First-principles data

Formula, Symmetry, Case, Method, Defect formation enthalpy ΔH_f [eV]
stannite Cu2ZnGeSe4, #121, "neutral Cu vacancy, Cu-rich regime", r2SCAN meta-GGA, 0.1